BiScB$_2$O$_6$ (R$\bar{3}$), T = 600 K
functional: r²SCAN
phonon frequency below which 50% of the heat is carried for a grain size of 100 nm: 76 cm⁻¹
phonon frequency below which 90% of the heat is carried for a grain size of 100 nm: 346 cm⁻¹

Cr$_5$MgS$_8$ (I$\bar{4}$m2), T = 300 K
functional: r²SCAN
phonon frequency below which 50% of the heat is carried for a grain size of 100 nm: 80 cm⁻¹
phonon frequency below which 90% of the heat is carried for a grain size of 100 nm: 197 cm⁻¹

MgSrGe$_2$O$_6$ (C2/c), T = 300 K
functional: r²SCAN
phonon frequency below which 50% of the heat is carried for a grain size of 100 nm: 79 cm⁻¹
phonon frequency below which 90% of the heat is carried for a grain size of 100 nm: 271 cm⁻¹

CrSiTe$_3$ (R$\bar{3}$), T = 300 K
functional: r²SCAN+rVV10
phonon frequency below which 50% of the heat is carried for a grain size of 100 nm: 54 cm⁻¹
phonon frequency below which 90% of the heat is carried for a grain size of 100 nm: 85 cm⁻¹

Ga$_3$In$_2$As$_3$S$_3$ (Pmm2), T = 600 K
functional: r²SCAN+rVV10
phonon frequency below which 50% of the heat is carried for a grain size of 100 nm: 58 cm⁻¹
phonon frequency below which 90% of the heat is carried for a grain size of 100 nm: 146 cm⁻¹

PdRb$_2$F$_4$ (P4/mmm), T = 300 K
functional: r²SCAN
phonon frequency below which 50% of the heat is carried for a grain size of 100 nm: 41 cm⁻¹
phonon frequency below which 90% of the heat is carried for a grain size of 100 nm: 114 cm⁻¹

WZn$_3$N$_4$ (I$\bar{4}$2m), T = 300 K
functional: r²SCAN
phonon frequency below which 50% of the heat is carried for a grain size of 100 nm: 102 cm⁻¹
phonon frequency below which 90% of the heat is carried for a grain size of 100 nm: 168 cm⁻¹

YScO$_4$ (Cm), T = 300 K
functional: r²SCAN
phonon frequency below which 50% of the heat is carried for a grain size of 100 nm: 123 cm⁻¹
phonon frequency below which 90% of the heat is carried for a grain size of 100 nm: 254 cm⁻¹